Relaxed structures from a DFT study of interstitial O near the interface of SiO2 on Si(001)

They can include metastable forms and reference structures, such as a clean host or a free molecule. Learned potentials proposed many of the starting structures, and made any amorphous part.

A periodic cell (H6O87Si166, charge +1, net moment 1 μB), relaxed in HSE06:
259
Lattice="12.1738 0 0 0 12.1738 0 -0.3008 0.1299 29.8115" pbc="T T T"
O 0.965 8.334 0.039
O 5.976 6.089 0.13
Si 9.375 11.268 0.129
O 3.817 1.392 0.256
Si 2.459 8.96 0.409
O 10.43 10.111 0.51
Si 2.266 0.937 0.557
Si 4.485 5.569 0.635
Si 11.723 7.687 0.648
Si 7.131 10.583 0.646
Si 5.299 1.93 0.709
Si 7.465 6.635 0.683
Si 11.903 3.923 0.754
Si 9.557 3.302 0.918
O 9.883 0.326 1.029
Si 2.327 10.993 1.706
Si 3.522 7.354 1.839
Si 6.12 0.089 1.942
Si 7.208 8.606 1.947
Si 10.91 9.444 1.944
Si 1.114 2.452 1.969
Si 12.104 5.881 2.011
Si 4.824 3.753 2.077
Si 8.416 4.988 2.053
Si 9.662 1.409 2.233
Si 5.329 8.025 3.247
Si 0.522 10.424 3.178
Si 4.179 11.573 3.153
Si 2.924 3.158 3.318
Si 1.77 6.655 3.269
Si 9.041 9.102 3.343
Si 7.806 0.701 3.447
Si 6.644 4.302 3.416
Si 10.249 5.57 3.402
Si 11.583 1.797 3.46
Si 3.553 1.237 4.566
Si 1.132 8.562 4.56
Si 4.754 9.818 4.637
Si 10.878 3.692 4.705
Si 2.367 4.929 4.735
Si 5.994 6.194 4.65
Si 8.444 10.973 4.679
Si -0.046 12.122 4.731
Si 7.211 2.5 4.792
Si 9.654 7.357 4.776
Si 1.783 0.627 6.014
Si 5.335 1.861 6.014
Si 4.206 5.545 6.042
Si 11.526 7.986 6.026
Si 2.936 9.172 5.98
Si 6.594 10.385 6.011
Si 10.26 11.574 6.047
Si 9.066 3.089 6.084
Si 0.522 4.321 6.051
Si 7.803 6.747 6.065
Si 5.994 0.052 7.363
Si 9.671 1.244 7.401
Si 1.146 2.469 7.367
Si 4.782 3.694 7.384
Si 8.432 4.917 7.421
Si -0.074 6.149 7.395
Si 3.57 7.368 7.382
Si 7.197 8.574 7.406
Si 10.877 9.775 7.415
Si 2.362 10.988 7.377
Si 7.819 0.657 8.728
Si 11.496 1.875 8.738
Si 2.96 3.097 8.732
Si 1.755 6.738 8.742
Si 0.527 10.423 8.742
Si 4.18 11.615 8.722
Si 6.605 4.284 8.76
Si 10.276 5.532 8.753
Si 5.391 7.947 8.769
Si 9.033 9.166 8.755
Si -0.07 0.076 10.111
Si 3.569 1.272 10.084
Si 7.239 2.472 10.116
Si 10.906 3.701 10.11
Si 2.37 4.91 10.105
Si 5.985 6.097 10.138
Si 9.617 7.328 10.109
Si 1.118 8.573 10.059
Si 4.804 9.813 10.071
Si 8.432 11.015 10.088
Si 5.395 1.861 11.441
Si 11.456 7.969 11.409
Si 2.955 9.207 11.363
Si 10.25 11.658 11.435
Si 1.749 0.7 11.47
Si 9.072 3.112 11.465
Si 0.578 4.286 11.475
Si 4.162 5.498 11.518
Si 7.82 6.681 11.506
Si 6.611 10.406 11.452
Si -0.079 6.142 12.736
Si 3.547 7.43 12.742
Si 10.819 9.8 12.732
Si 2.336 10.993 12.733
Si 6.003 0.058 12.818
Si 9.686 1.311 12.825
Si 7.176 8.546 12.774
Si 1.196 2.496 12.915
Si 4.809 3.637 12.862
Si 8.457 4.866 12.918
Si 0.471 10.427 14.044
Si 1.671 6.949 14.06
Si 8.985 9.215 14.089
Si 4.161 11.492 14.104
Si 7.832 0.754 14.158
Si 11.496 1.924 14.225
Si 10.372 5.525 14.18
Si 5.362 7.944 14.151
Si 3.106 2.877 14.31
Si 6.596 4.208 14.277
O 2.284 5.862 15.092
Si 9.708 7.419 15.393
Si 8.37 11.065 15.417
Si -0.102 12.186 15.445
Si 5.965 6.127 15.481
Si 1.001 8.663 15.474
Si 4.788 9.745 15.524
Si 3.621 0.983 15.63
Si 10.952 3.734 15.64
Si 7.159 2.384 15.759
Si 2.705 4.52 15.91
Si 7.941 6.597 16.627
Si 10.269 11.428 16.727
Si 11.24 8.468 16.843
Si 2.836 9.289 16.773
Si 6.445 10.913 16.762
Si 1.795 12.201 16.837
Si 8.909 3.567 16.883
Si 5.547 1.02 17.011
Si 0.705 4.178 17.044
O 8.32 5.08 17.095
Si 4.515 5.394 17.18
O 10.71 9.944 17.258
O 2.34 10.74 17.332
O 0.498 5.683 17.629
H 10.012 0.134 17.895
H 5.282 4.346 17.911
O 7.835 7.621 17.888
O 3.082 8.263 18.035
O 6.897 10.149 18.149
O 1.299 0.665 18.245
O 0.866 3.211 18.339
O 11.403 7.785 18.306
O 9.239 3.115 18.419
Si 4.185 7.231 18.652
Si 11.775 6.308 18.818
Si 7.028 8.673 18.803
O 5.531 8.089 18.943
O 10.439 5.429 18.983
Si 1.557 1.984 19.123
Si 4.586 1.316 19.22
O 3.172 2.163 19.236
Si 9.714 4.128 19.603
O 4.297 11.998 19.819
O 3.741 6.711 20.144
O 5.607 2.103 20.197
O 0.449 6.364 20.168
O 7.829 8.815 20.191
O 8.455 4.644 20.449
O 0.796 1.835 20.538
O 10.791 3.35 20.483
H 2.122 10.979 20.637
O 6.106 5.733 20.796
O 7.984 1.44 21.085
H 2.443 7.949 21.123
Si 3.456 11.369 21.085
O 10.569 0.832 21.171
Si 11.533 2.137 21.219
O 8.699 11.128 21.153
Si 4.73 6.341 21.397
Si 6.544 2.017 21.514
Si 7.299 4.919 21.52
Si 8.115 9.674 21.534
Si 9.087 0.419 21.679
Si 0.557 6.961 21.659
O 4.215 10.084 21.701
O 1.735 8.055 21.763
O 6.737 3.513 22.087
O 11.341 7.665 22.053
O 3.357 0.338 22.227
O 5.057 7.679 22.224
O 4.033 5.21 22.306
O 6.722 9.783 22.326
O 9.193 8.998 22.5
O 0.791 5.688 22.628
Si 5.235 9.237 22.608
O 5.858 1.085 22.655
O 11.762 2.624 22.74
O 7.787 5.816 22.776
Si 4.335 1.133 23.229
O 3.888 2.676 23.19
O 9.973 4.557 23.212
Si 10.396 8.228 23.217
O 9.009 0.537 23.292
Si 3.883 4.227 23.58
Si 11.003 3.501 23.864
Si 8.966 5.639 23.867
O 9.754 7.023 24.094
Si 1.082 5.312 24.161
O 11.268 9.151 24.227
O 4.986 9.412 24.205
O 2.467 4.522 24.278
O 11.283 0.238 24.488
Si 9.837 0.939 24.61
O 4.24 0.454 24.702
O -0.076 4.321 24.722
O 5.047 4.513 24.674
O 10.099 2.523 24.773
O 1.14 6.668 25.021
O 1.688 12.004 24.977
O 4.804 7.047 25.17
O 8.406 5.115 25.28
Si 5.429 8.503 25.473
O 7.053 8.5 25.635
Si 0.213 12.154 25.622
Si 11.174 9.373 25.835
Si 3.077 12.28 25.772
O 9.05 0.457 25.913
Si 4.949 5.603 25.865
O 9.585 9.42 26.112
O -0.247 10.741 26.303
Si 1.118 7.371 26.468
O 2.255 8.52 26.513
O 0.31 1.304 26.595
O 11.864 8.129 26.63
Si 8.073 9.268 26.636
O 2.904 1.394 26.749
Si 7.758 5.067 26.748
O 3.292 11.009 26.74
O 3.687 5.215 26.776
O 6.284 5.718 26.753
O 7.464 10.754 26.845
O 4.805 8.985 26.891
O 7.477 3.546 27.198
Si 8.281 12.1 27.203
Si 3.309 9.484 27.258
Si 1.553 1.927 27.47
O 1.745 3.546 27.639
O 1.392 6.201 27.576
O 7.277 1.034 27.793
Si 2.479 5.002 27.81
O 8.725 5.874 27.776
O 8.174 8.474 28.039
Si 7.29 2.52 28.418
O 9.331 11.739 28.379
Si 8.737 7.153 28.796
O 1.276 1.222 28.907
O 3.003 9.393 28.852
H -0.167 4.291 29.16
H 6.037 10.496 29.221
O 5.895 2.612 29.256
O 3.157 5.178 29.278
O 10.26 7.42 29.35
O 8.55 2.818 29.378

A periodic cell (H12O173Si332), relaxed in HSE06:
517
Lattice="12.1738 12.1738 0 -12.1738 12.1738 0 -0.3008 0.1299 29.8115" pbc="T T T"
O 0.97 8.334 0.035
O 0.969 20.505 0.031
O 5.981 6.085 0.131
Si -2.801 11.266 0.128
Si 9.371 11.264 0.141
O 5.981 18.261 0.13
O -8.355 13.555 0.248
O 3.823 13.555 0.251
Si 2.463 8.958 0.423
Si 2.463 21.13 0.417
O -1.739 10.119 0.511
O -1.74 22.289 0.516
Si 4.491 5.563 0.648
Si -9.906 13.101 0.568
Si 2.272 13.101 0.567
Si 4.491 17.738 0.647
Si -4.706 6.631 0.692
Si -0.446 7.689 0.657
Si -5.043 10.576 0.65
Si 7.13 10.575 0.66
Si -6.875 14.093 0.716
Si 5.301 14.097 0.72
Si -4.706 18.802 0.696
Si -0.446 19.86 0.655
Si -0.262 3.917 0.766
Si -0.264 16.091 0.763
Si -2.608 3.299 0.927
Si -2.609 15.475 0.924
O -2.304 12.508 1.017
O 9.876 12.503 1.028
Si -9.847 10.985 1.701
Si 2.33 10.987 1.705
Si 3.524 7.348 1.837
Si 3.524 19.522 1.835
Si -1.259 9.444 1.945
Si -6.054 12.256 1.944
Si 6.123 12.259 1.95
Si -1.257 21.613 1.948
Si 1.122 2.44 1.973
Si -0.068 5.88 2.007
Si -4.963 8.601 1.951
Si 7.212 8.597 1.957
Si 1.122 14.616 1.968
Si -0.068 18.053 2.006
Si -3.753 4.984 2.057
Si -7.347 15.917 2.076
Si 4.828 15.92 2.078
Si -3.755 17.155 2.062
Si -2.511 13.581 2.236
Si 9.665 13.58 2.242
Si 0.524 10.422 3.184
Si -7.996 11.565 3.159
Si 4.181 11.567 3.163
Si 0.525 22.594 3.186
Si 2.927 3.15 3.327
Si 1.773 6.649 3.274
Si -6.844 8.019 3.251
Si 5.33 8.017 3.255
Si -3.129 9.102 3.347
Si 2.926 15.326 3.325
Si 1.772 18.824 3.273
Si -1.92 5.565 3.406
Si 9.047 9.099 3.351
Si -4.366 12.87 3.45
Si -5.53 16.466 3.423
Si 6.648 16.47 3.419
Si -1.92 17.74 3.406
Si -0.585 1.787 3.466
Si 7.811 12.869 3.456
Si -0.587 13.962 3.459
Si -6.176 6.189 4.649
Si 1.134 8.556 4.556
Si -7.421 9.811 4.638
Si 4.758 9.811 4.642
Si -8.624 13.402 4.568
Si 3.552 13.407 4.567
Si 1.133 20.728 4.559
Si -1.291 3.686 4.704
Si 2.371 4.925 4.733
Si 5.996 6.186 4.652
Si -3.732 10.97 4.679
Si 8.448 10.967 4.686
Si -0.046 12.118 4.732
Si -1.293 15.859 4.7
Si 2.371 17.1 4.732
Si -0.044 24.288 4.738
Si -2.516 7.354 4.774
Si -4.967 14.664 4.798
Si 7.214 14.671 4.795
Si -2.515 19.526 4.779
Si 4.206 5.537 6.048
Si -0.645 7.98 6.027
Si 2.936 9.165 5.982
Si -5.582 10.378 6.015
Si 6.599 10.375 6.021
Si -1.913 11.568 6.049
Si -10.388 12.791 6.024
Si 1.784 12.797 6.018
Si -6.842 14.017 6.025
Si 5.339 14.027 6.018
Si 4.209 17.714 6.044
Si -0.644 20.153 6.033
Si 2.936 21.336 5.985
Si -3.102 3.081 6.088
Si 0.527 4.313 6.053
Si -4.369 6.743 6.067
Si 10.266 11.563 6.06
Si -3.107 15.257 6.083
Si 0.524 16.488 6.05
Si -4.37 18.917 6.068
Si 1.147 2.461 7.371
Si -3.736 4.911 7.419
Si -0.069 6.143 7.393
Si 3.572 7.362 7.383
Si -4.976 8.569 7.405
Si 7.208 8.565 7.416
Si -1.297 9.768 7.413
Si -9.813 10.974 7.386
Si 2.362 10.982 7.376
Si -6.191 12.204 7.379
Si 5.998 12.218 7.367
Si -2.505 13.413 7.397
Si 9.675 13.41 7.405
Si 1.146 14.639 7.367
Si -7.395 15.857 7.386
Si 4.784 15.863 7.381
Si -3.744 17.084 7.418
Si -0.071 18.314 7.396
Si 3.571 19.533 7.385
Si -1.29 21.937 7.428
Si -0.672 1.864 8.746
Si 2.959 3.083 8.741
Si 1.755 6.735 8.746
Si 0.527 10.415 8.742
Si 4.183 11.607 8.723
Si -4.355 12.824 8.727
Si 7.828 12.819 8.737
Si -0.68 14.044 8.737
Si 2.961 15.268 8.732
Si 1.755 18.904 8.748
Si -1.894 5.527 8.753
Si -6.782 7.941 8.772
Si 5.391 7.946 8.771
Si -3.14 9.159 8.755
Si -8.001 11.58 8.75
Si -5.573 16.452 8.76
Si 6.608 16.452 8.758
Si -1.903 17.703 8.75
Si -3.129 21.324 8.776
Si 0.536 22.576 8.763
Si -1.263 3.696 10.111
Si 2.372 4.905 10.106
Si -2.551 7.322 10.109
Si 1.119 8.571 10.066
Si -7.389 9.77 10.113
Si 4.805 9.808 10.076
Si -3.745 11.009 10.085
Si 8.439 11.003 10.102
Si -12.241 12.236 10.12
Si -0.076 12.243 10.107
Si -8.611 13.426 10.093
Si 3.569 13.441 10.078
Si -4.941 14.638 10.112
Si 7.241 14.64 10.113
Si -1.277 15.872 10.102
Si 2.373 17.079 10.11
Si -6.192 18.268 10.135
Si 5.993 18.268 10.134
Si -2.539 19.483 10.135
Si 1.123 20.725 10.088
Si -0.718 7.965 11.412
Si 2.957 9.212 11.369
Si -1.927 11.649 11.435
Si -6.782 14.026 11.445
Si 5.397 14.027 11.438
Si 2.948 21.307 11.435
Si -3.1 3.105 11.464
Si 0.58 4.281 11.479
Si 4.158 5.504 11.519
Si -4.349 6.676 11.505
Si -5.562 10.4 11.45
Si 6.612 10.401 11.459
Si 10.264 11.633 11.453
Si -10.422 12.843 11.488
Si 1.747 12.867 11.46
Si -3.112 15.284 11.462
Si 0.565 16.456 11.466
Si 4.174 17.666 11.516
Si -4.363 18.854 11.505
Si -0.696 20.107 11.451
Si -0.074 6.139 12.745
Si -1.354 9.796 12.738
Si 2.336 11.001 12.736
Si 3.54 7.434 12.75
Si -4.984 8.549 12.771
Si 7.176 8.544 12.784
Si -9.843 10.953 12.759
Si -6.176 12.221 12.821
Si 6.003 12.233 12.819
Si -2.497 13.482 12.819
Si 9.689 13.474 12.821
Si 4.811 15.81 12.848
Si -0.038 18.281 12.796
Si 3.536 19.517 12.845
Si -1.341 21.946 12.76
Si 1.199 2.485 12.913
Si -3.712 4.86 12.92
Si 1.181 14.669 12.888
Si -7.369 15.812 12.855
Si -3.731 17.041 12.912
Si 0.474 10.429 14.038
Si 1.668 6.957 14.07
Si 5.348 7.974 14.149
Si -3.183 9.206 14.094
Si 8.984 9.205 14.1
Si -8.014 11.484 14.112
Si 4.143 11.564 14.11
Si 0.503 22.491 14.084
Si -0.669 1.896 14.216
Si -1.797 5.511 14.183
Si -6.785 7.952 14.152
Si -4.348 12.923 14.156
Si 7.835 12.926 14.156
Si -0.686 14.099 14.213
Si -1.824 17.699 14.173
Si 1.737 18.861 14.231
Si -9.067 15.057 14.308
Si 3.05 15.182 14.282
Si -5.595 16.393 14.275
Si 6.591 16.384 14.273
O 2.268 5.866 15.107
Si -2.457 7.407 15.404
Si -3.801 11.064 15.421
Si 8.371 11.067 15.422
Si -0.108 12.189 15.434
Si -2.464 19.588 15.416
Si -0.092 24.317 15.42
Si -6.183 6.143 15.479
Si 1.006 8.679 15.488
Si -7.384 9.739 15.541
Si 4.773 9.79 15.517
Si -6.221 18.324 15.479
Si 1.052 20.701 15.541
Si -1.215 3.71 15.64
Si -8.557 13.162 15.625
Si 3.593 13.267 15.621
Si -1.26 15.908 15.625
Si 2.502 17.063 15.59
Si -5.033 14.558 15.748
Si 7.164 14.564 15.75
Si 2.703 4.523 15.913
Si -4.217 6.588 16.637
Si -4.247 18.776 16.621
Si -1.9 11.426 16.724
Si 10.283 11.427 16.711
Si -0.928 8.469 16.841
Si -9.333 9.308 16.803
Si 2.834 9.336 16.771
Si -5.725 10.907 16.762
Si 6.438 10.929 16.753
Si -10.391 12.222 16.818
Si 1.791 12.25 16.811
Si -3.259 3.557 16.883
Si -3.295 15.741 16.873
Si 0.682 16.487 16.915
Si -0.923 20.626 16.865
Si 0.706 4.176 17.048
Si -6.631 13.188 17.005
Si 5.538 13.216 16.991
Si 4.317 17.723 16.996
O -3.848 5.069 17.114
O -3.887 17.252 17.097
Si 4.504 5.421 17.179
O -1.432 22.121 17.236
O -1.466 9.943 17.266
O -9.852 10.763 17.318
O 2.35 10.798 17.326
O 0.493 5.685 17.625
O 0.41 17.929 17.615
H 4.798 16.487 17.681
O -4.307 7.618 17.897
H -2.154 12.31 17.891
H 10.037 12.305 17.884
H -6.902 16.562 17.93
O -4.36 19.801 17.885
O 3.081 8.315 18.045
O 6.877 10.162 18.148
O 1.05 15.483 18.148
O 3.087 20.548 18.138
O -5.276 10.142 18.155
O -10.889 12.862 18.228
O 1.284 12.905 18.211
O -0.768 7.788 18.312
O -2.927 3.103 18.422
O 0.873 3.234 18.365
O -2.966 15.295 18.415
O -0.828 20.003 18.369
Si 4.168 7.262 18.65
Si 4.17 19.442 18.64
Si -0.401 6.31 18.815
Si -5.13 8.665 18.8
Si 7.016 8.685 18.798
Si -0.469 18.511 18.834
O -6.617 8.054 18.939
O -1.733 5.426 18.988
O 5.521 8.101 18.966
Si 1.588 14.249 19.033
O -1.81 17.641 18.98
Si 1.556 1.99 19.124
Si -7.586 13.486 19.212
Si 4.605 13.502 19.205
O -9.002 14.33 19.245
O 3.198 14.353 19.233
Si -2.454 4.121 19.601
Si -2.517 16.328 19.588
O -7.873 11.995 19.818
O 4.317 12.014 19.821
O 3.715 6.734 20.142
O 3.752 18.866 20.122
O 0.443 6.36 20.17
O -4.333 8.818 20.193
O 7.827 8.826 20.183
O -6.565 14.269 20.196
O 5.628 14.286 20.188
O 0.398 18.504 20.174
O 0.776 14.155 20.429
O -3.777 16.823 20.439
O 0.799 1.828 20.544
O -1.379 3.345 20.486
O -3.71 4.632 20.456
O -1.428 15.58 20.477
H -10.054 10.983 20.634
H 2.131 10.999 20.618
O -6.102 17.917 20.816
O 6.115 17.895 20.785
H 2.418 7.965 21.109
O -3.452 11.14 21.133
Si -8.718 11.369 21.079
Si 3.462 11.39 21.075
O -1.592 13.045 21.127
O -4.185 13.628 21.092
O 7.994 13.617 21.094
H 2.425 20.103 21.066
Si -0.635 2.135 21.224
O 8.698 11.129 21.162
O 10.576 13.003 21.188
Si -0.646 14.368 21.166
Si 4.694 6.358 21.399
Si 4.743 18.514 21.377
Si -4.869 4.913 21.52
Si -4.049 9.692 21.523
Si 8.111 9.673 21.53
Si -5.634 14.19 21.515
Si 6.55 14.192 21.511
Si -4.91 17.098 21.53
Si 0.544 6.961 21.658
O -7.962 10.083 21.699
O 4.213 10.108 21.711
Si -3.064 12.609 21.655
Si 9.091 12.592 21.688
Si 0.545 19.126 21.651
O 1.726 20.22 21.713
O 1.72 8.058 21.763
O -0.847 7.665 22.049
O -5.462 15.686 22.096
O 6.742 15.684 22.096
O -0.834 19.838 22.066
O -7.096 7.685 22.194
O 5.023 7.692 22.231
O -8.818 12.51 22.225
O 3.347 12.531 22.221
O 3.995 5.222 22.304
O -5.448 9.809 22.307
O 6.718 9.775 22.325
O 4.046 17.395 22.303
O -2.98 9.021 22.507
O -2.985 21.168 22.496
O 0.779 5.694 22.636
Si -6.928 9.241 22.593
Si 5.226 9.247 22.612
O 5.856 13.257 22.646
O 0.802 17.865 22.627
O -0.408 2.631 22.744
O -6.317 13.255 22.656
O -0.402 14.821 22.698
O -4.39 5.816 22.775
O -4.399 17.984 22.784
O -2.206 4.56 23.215
Si -1.784 8.234 23.218
Si -7.841 13.307 23.226
Si 4.335 13.314 23.223
O -8.286 14.852 23.18
O 3.898 14.86 23.188
O -2.199 16.739 23.208
Si -1.785 20.402 23.223
O -3.128 12.705 23.27
O 9.009 12.704 23.302
Si 3.868 4.229 23.574
Si 3.896 16.411 23.576
Si -1.16 15.679 23.84
Si -1.175 3.504 23.867
Si -3.214 5.641 23.87
Si -3.214 17.809 23.87
O -2.431 7.03 24.091
O -2.433 19.198 24.097
Si 1.074 5.314 24.167
O -0.901 9.147 24.227
O -7.173 9.406 24.191
O 4.988 9.422 24.212
Si 1.09 17.489 24.16
O -0.916 21.327 24.232
O 2.45 4.505 24.276
O 2.479 16.706 24.274
O -0.868 12.411 24.481
O 11.287 12.416 24.49
Si -2.316 13.108 24.598
Si 9.838 13.111 24.618
O -0.088 4.33 24.73
O -7.937 12.632 24.701
O 4.244 12.631 24.696
O -2.057 14.693 24.747
O -0.065 16.489 24.707
O -7.138 16.697 24.66
O 5.057 16.692 24.673
O -2.079 2.523 24.772
O 1.151 6.667 25.027
O -10.486 12.003 24.979
O 1.7 11.995 24.98
O 1.138 18.842 25.022
O 4.801 7.054 25.165
O 4.808 19.222 25.164
O -3.771 5.118 25.283
O -3.765 17.279 25.283
Si -6.738 8.504 25.467
Si 5.431 8.507 25.477
O -5.115 8.5 25.633
O 7.054 8.502 25.637
Si -11.959 12.156 25.628
Si 0.226 12.15 25.625
Si -0.995 9.369 25.836
Si -9.097 12.28 25.775
Si 3.088 12.278 25.774
Si -1.002 21.546 25.842
Si 4.944 5.608 25.858
O -3.106 12.628 25.899
O 9.06 12.627 25.922
Si 4.952 17.78 25.866
O -2.583 9.414 26.111
O -2.589 21.59 26.124
O -0.243 10.739 26.302
O -0.248 22.916 26.305
Si 1.126 7.371 26.476
O 2.26 8.522 26.517
Si 1.122 19.543 26.473
O 2.26 20.69 26.51
O 0.314 1.305 26.598
O -0.303 8.126 26.629
Si -4.097 9.268 26.638
Si 8.071 9.268 26.647
O 0.322 13.474 26.595
O -0.305 20.303 26.63
O -8.881 11.005 26.736
O 3.307 11.006 26.739
O 2.913 13.566 26.748
O -5.891 17.896 26.739
Si -4.414 5.073 26.757
O 3.684 5.216 26.767
O -4.701 10.759 26.829
O 7.463 10.757 26.843
O -9.269 13.566 26.751
Si -4.417 17.244 26.753
O 3.688 17.39 26.771
O 6.286 17.9 26.754
O -7.365 8.988 26.882
O 4.81 8.981 26.898
Si -3.88 12.103 27.194
Si 8.282 12.1 27.212
O -4.704 15.727 27.205
O 7.475 15.728 27.208
Si -8.861 9.481 27.262
Si 3.315 9.484 27.27
Si -10.617 14.098 27.481
Si 1.564 14.095 27.478
O 1.751 3.544 27.639
O 1.398 6.199 27.58
O 1.755 15.716 27.637
O 1.396 18.37 27.574
Si 2.486 4.999 27.816
O -3.445 5.885 27.774
O -4.881 13.217 27.775
O 7.281 13.216 27.788
Si 2.486 17.173 27.815
O -3.452 18.058 27.772
O -4 8.478 28.041
O -4.008 20.649 28.048
O -2.839 11.733 28.373
O 9.326 11.732 28.387
Si -4.88 14.694 28.424
Si 7.293 14.697 28.429
Si -3.434 7.159 28.806
Si -3.437 19.329 28.809
O -9.166 9.387 28.851
O 3.007 9.394 28.858
O -10.896 13.389 28.911
O 1.286 13.386 28.908
H -0.167 4.281 29.167
H -6.132 10.49 29.221
H 6.044 10.49 29.23
H -0.169 16.458 29.164
O 3.171 5.173 29.275
O -1.91 7.429 29.349
O -6.275 14.77 29.258
O 5.9 14.782 29.264
O 3.168 17.348 29.276
O -1.912 19.6 29.348
O -3.617 14.997 29.377
O 8.559 14.992 29.38
